According to TM, a neutral tellurium vacancy (V_Te) in BaIn2Te4 (space group I422, no. 97) (relative to the pure elements, supercell of 28 atoms) (remark: doubtful: it includes the strain energy of another functional's geometry) has a ΔEf of 2.05 eV.